r2SCAN+U+rVV10 gives MoNBr₂ in Ama2 a volume of 23.6 Å³/atom.
DFT (r2SCAN) predicts that BaMo₂O₆ in P4/mmm has a formation energy of -2.44 eV/atom.